Relaxed structures from a DFT study of CNH2 adsorbed on Al/Ru-terminated RuAl(110)

They can include metastable forms and reference structures, such as a clean host or a free molecule. Learned potentials proposed many of the starting structures, and made any amorphous part.

A slab (Al32CH2NRu32), relaxed in rev-vdW-DF2 with the first 32 atoms held:
68
Lattice="10.3674 0 0 -3.4558 9.7744 0 0 0 22.5" pbc="T T F"
Ru 0.864 1.222 6
Al 3.456 1.222 6
Ru 6.048 1.222 6
Al 8.639 1.222 6
Al 0 3.665 6
Ru 2.592 3.665 6
Al 5.184 3.665 6
Ru 7.776 3.665 6
Ru -0.864 6.109 6
Al 1.728 6.109 6
Ru 4.32 6.109 6
Al 6.912 6.109 6
Al -1.728 8.553 6
Ru 0.864 8.553 6
Al 3.456 8.553 6
Ru 6.048 8.553 6
Al 0 0 8.116
Ru 2.592 0 8.116
Al 5.184 0 8.116
Ru 7.776 0 8.116
Ru -0.864 2.444 8.116
Al 1.728 2.444 8.116
Ru 4.32 2.444 8.116
Al 6.912 2.444 8.116
Al -1.728 4.887 8.116
Ru 0.864 4.887 8.116
Al 3.456 4.887 8.116
Ru 6.048 4.887 8.116
Ru -2.592 7.331 8.116
Al 0 7.331 8.116
Ru 2.592 7.331 8.116
Al 5.184 7.331 8.116
Ru 0.867 1.219 10.208
Al 3.449 1.226 10.209
Ru 6.049 1.215 10.22
Al 8.653 1.242 10.165
Al -0.002 3.666 10.233
Ru 2.595 3.664 10.208
Al 5.182 3.666 10.22
Ru 7.769 3.668 10.208
Ru -0.869 6.114 10.208
Al 1.713 6.09 10.165
Ru 4.316 6.117 10.219
Al 6.916 6.106 10.209
Al -1.729 8.553 10.22
Ru 0.871 8.554 10.221
Al 3.455 8.553 10.236
Ru 6.039 8.553 10.22
Ru 2.585 0.03 12.307
Al 5.149 0.024 12.322
Ru 4.289 2.44 12.307
Ru 9.449 2.371 12.304
Al 1.673 2.483 12.342
Al 6.869 2.457 12.349
Al -1.678 4.852 12.341
Al 3.493 4.876 12.347
Ru 6.074 4.893 12.308
Ru 0.914 4.963 12.304
Al 5.215 7.308 12.319
Ru 7.778 7.304 12.308
Al -0.027 7.366 12.349
Al -3.433 9.743 12.347
Ru 7.775 0.003 12.395
Ru 2.589 7.33 12.395
C 3.468 8.544 13.677
N 3.479 8.536 15.016
H 2.978 7.823 15.544
H 3.983 9.247 15.543

A slab (Al32CH2NRu32), relaxed in rev-vdW-DF2 with the first 32 atoms held:
68
Lattice="10.3674 0 0 -3.4558 9.7744 0 0 0 22.5" pbc="T T F"
Ru 0.864 1.222 6
Al 3.456 1.222 6
Ru 6.048 1.222 6
Al 8.639 1.222 6
Al 0 3.665 6
Ru 2.592 3.665 6
Al 5.184 3.665 6
Ru 7.776 3.665 6
Ru -0.864 6.109 6
Al 1.728 6.109 6
Ru 4.32 6.109 6
Al 6.912 6.109 6
Al -1.728 8.553 6
Ru 0.864 8.553 6
Al 3.456 8.553 6
Ru 6.048 8.553 6
Al 0 0 8.116
Ru 2.592 0 8.116
Al 5.184 0 8.116
Ru 7.776 0 8.116
Ru -0.864 2.444 8.116
Al 1.728 2.444 8.116
Ru 4.32 2.444 8.116
Al 6.912 2.444 8.116
Al -1.728 4.887 8.116
Ru 0.864 4.887 8.116
Al 3.456 4.887 8.116
Ru 6.048 4.887 8.116
Ru -2.592 7.331 8.116
Al 0 7.331 8.116
Ru 2.592 7.331 8.116
Al 5.184 7.331 8.116
Ru 0.857 1.228 10.202
Al 3.449 1.216 10.227
Ru 6.042 1.218 10.202
Al 8.631 1.219 10.209
Al -0.002 3.669 10.216
Ru 2.59 3.661 10.201
Al 5.179 3.655 10.221
Ru 7.764 3.676 10.23
Ru -0.877 6.122 10.241
Al 1.733 6.108 10.21
Ru 4.337 6.099 10.213
Al 6.913 6.11 10.23
Ru 0.868 8.548 10.201
Ru 6.055 8.549 10.21
Al -1.717 8.577 10.175
Al 3.453 8.553 10.214
Ru 7.762 0.012 12.312
Al 1.74 2.408 12.335
Ru 4.311 2.427 12.308
Al 6.904 2.427 12.316
Ru 9.516 2.4 12.303
Ru 0.924 4.865 12.303
Al 3.475 4.89 12.338
Al 0.028 7.315 12.334
Ru 2.583 7.33 12.307
Al 5.132 7.377 12.282
Ru -0.894 9.716 12.306
Al 1.706 9.769 12.344
Al 6.897 9.756 12.341
Al -1.615 4.815 12.35
Ru 6.05 4.899 12.399
Ru 7.75 7.333 12.397
C 7.375 5.838 13.559
N 6.609 5.429 14.647
H 6.962 4.67 15.232
H 6.077 6.138 15.16
